Calculated properties

PET-OMat-S (machine-learned potential) gives Ruddlesden-Popper Sr3Fe2O6 (remark: not the ground state; without LO-TO splitting) a highest Γ-point phonon frequency of 626 cm^-1. rev-vdW-DF2 gives LaInGaAl2 [Cmcm, #63] an E_form of -0.38 eV per atom. PBEsol predicts that stannite CuZn2InS4 [I-42m] (+1.6% uniaxial strain along [110]) has a strain energy per atom of 1.304 meV per atom and a uniaxial tensile stress (negative in compression) of 1.311 GPa. r²SCAN predicts that NbGa [Cmcm] has a volume of 16.5 Å3/atom. r²SCAN gives NaFe2BiO6 [R3, #146] an E_form of -1.45 eV per atom. GW (G0W0 from r²SCAN) gives HfGeO4 [Cmmm] (+2% biaxial strain in the (001) plane) a theoretical lowest direct band-gap energy E_dir of 3.613 eV. r²SCAN predicts that C3Si4Ge7 [R3m, #160] has an E_form of 0.46 eV per atom. PBEsol predicts that K2AsOF5 [I4mm] has an E_form of -2.37 eV per atom. SG4 gives ordered In0.5Al0.5 [Pmmn, #59] a volume of 22.0 Å3/atom. PBEsol predicts that YCuIn3 [I4mm] has a DOS within ~0.2 eV of E_F of 0.225 states/eV per atom, a shear modulus (VRH average) of 34.16 GPa, a VRH-averaged elastic modulus E of 88.93 GPa, a C11 of 112.1 GPa, a C12 of 56.09 GPa and a C13 of 54.11 GPa. PBEsol+DMFT gives VPt3 [Pm-3m, #221] (uniaxial strain ∥ [111]: +2%, transverse dimensions constant) a maximum long-time d-shell magnetic moment in the paramagnetic phase of 1.407 μ_B, a largest unscreened (instantaneous) d-shell local moment of 2.245 μ_B and a QP mass enhancement of 2.143. r²SCAN predicts that As2Ga2AlSb5 [R3m, #160] has a volume of 31.4 Å3/atom. rVV10 gives TiPt2SSe5 [P3m1, #156] a DOS within ~0.2 eV of E_F of 0.229 states/eV per atom, a shear modulus (VRH average) of 26.66 GPa, a VRH-averaged elastic modulus E of 67.17 GPa, a C11 of 136.7 GPa, a C12 of 42.82 GPa and a C13 of 27.47 GPa. r²SCAN predicts that L21 Co2FeAl (uniaxial strain ∥ [111]: -1.5%) (remark: without LO-TO splitting) has a highest Γ-point phonon frequency of 381 cm^-1. PET-OMAD-S (machine-learned potential) gives Sc3SbTe2 [Immm, #71] a shear modulus (VRH average) of 37.25 GPa, a VRH-averaged elastic modulus E of 94.82 GPa, a ν_VRH of 0.273, a polycrystalline longitudinal elastic wave velocity v_l of 4.529 km/s, a polycrystalline shear wave velocity of 2.533 km/s and a θ_D^el of 289.4 K. r²SCAN gives HgAl2Se2 [C2/m] a volume of 28.1 Å3/atom. r²SCAN+D3(BJ) predicts that SrCaO2 [P4/mmm] has a mean electronic dielectric constant ε_∞ of 3.536, an isotropically averaged refractive index n(λ → ∞) of 1.881 and a signed birefringence (n_ε − n_ω) of 0.000. MACE-MPA-0 (machine-learned potential) predicts that BaIn2 [Imma, #74] (-1.5% biaxial strain parallel to (001)) has a lowest zone-centre optic mode frequency (negative when imaginary) of 51.84 cm^-1. PBEsol predicts that Sr2ScBiO6 [R-3, #148] has a volume of 13.7 Å3/atom. r²SCAN+D3(BJ)-ATM gives Bi2STeCl2 [P3m1] (-1% uniaxial strain along [0001]) a strain energy per atom of 0.179 meV per atom and a uniaxial tensile stress (negative in compression) of -0.182 GPa. LDA gives V6CuPd [Pm-3, #200] a DOS within ~0.2 eV of E_F of 1.482 states/eV per atom. MGGAC predicts that Ti4AsInN2 [P-6m2, #187] has a DOS within ~0.2 eV of E_F of 0.466 states/eV per atom. DD-PBE0 predicts that Fr2CdTe2 [Ibam, #72] has a theoretical lowest direct band-gap energy E_dir of 2.888 eV. HSE06 predicts that Ca2PtAuP2 [P-6m2, #187] (+4.5% biaxial strain parallel to (001)) has a lowest zone-centre optic mode frequency (negative when imaginary) of 40.83 cm^-1.